## hexagonal Lu3PtAl3Si2 (space group P-62m)
r2SCAN meta-GGA results
Lu 5d electron count per atom (filled states): 2.4
mean energy of the filled lutetium 5d states measured from the Fermi level: -3.26 eV
Lu 4f electron count per atom (filled states): 14
mean energy of the filled lutetium 4f states measured from the Fermi level: -5.14 eV
Pt 5d electron count per atom (filled states): 8.9
mean energy of the filled platinum 5d states measured from the Fermi level: -4.77 eV

## monoclinic C7H2ClF3O2 (space group P21/c)
r²SCAN+rVV10 results
mean atomic volume: 11 Å3/atom

## tetragonal Nb5Sn2Ge (space group I4/mcm)
r2SCAN meta-GGA results
mean atomic volume: 18 Å3/atom

## orthorhombic Ir2HfSi (space group Cmcm)
r2SCAN meta-GGA results
44 component of the elastic stiffness tensor in Voigt notation: 79.8 GPa
55 component of the elastic stiffness tensor in Voigt notation: 138 GPa
66 component of the elastic stiffness tensor in Voigt notation: 128 GPa

## hexagonal CePO4
r²SCAN+U results
11 component of the elastic stiffness tensor in Voigt notation: 162 GPa
12 component of the elastic stiffness tensor in Voigt notation: 61.3 GPa
13 component of the elastic stiffness tensor in Voigt notation: 60.3 GPa
33 component of the elastic stiffness tensor in Voigt notation: 228 GPa
44 component of the elastic stiffness tensor in Voigt notation: 38.0 GPa

## Hf2ZrPt2 (space group P4/mbm)
r2SCAN meta-GGA results
real relative permittivity (n² − k²) at 633 nm: -5.5
imaginary relative permittivity (2nk) at 633 nm: 23

## cubic CaMgNiH4 (space group P213)
r2SCAN meta-GGA results
bulk modulus B: 51 GPa

## tetragonal SrAu2Se2 (space group I41/amd)
r²SCAN with spin–orbit coupling results
magnitude of the valence-band spin splitting: 0.00 meV
valence-band spin-splitting coefficient α: 0.00 eV Å
conduction-band spin splitting: 0.00 meV
linear spin-splitting coefficient of the conduction band: 0.00 eV Å